{"formula": "low-density amorphous structure of InGaZnO4 at 5.53 grams per cubic centimetre", "case": "O atom (bonded to 2 In and 2 Ga; 2.83 Å from the defect) at an O vacancy holding one H (charge -1; as H on metal; the missing O was bonded to 2 In and 1 Zn; nearest metals In at 2.0 Å, In at 2.1 Å, Zn at 2.7 Å, Zn at 3.5 Å and In at 3.6 Å)", "xc": "r²SCAN", "remark": "such values missed their lab check; a learned potential made the glass; it may ionize in a larger cell; metals trap two of the electrons, and in HSE06 such forms are almost never as stable as charge +1; the sign means little, as η is near 1", "¹⁷O quadrupole coupling C_Q (eQV_zz/h) [MHz]": -2.41, "η (EFG)": 0.98}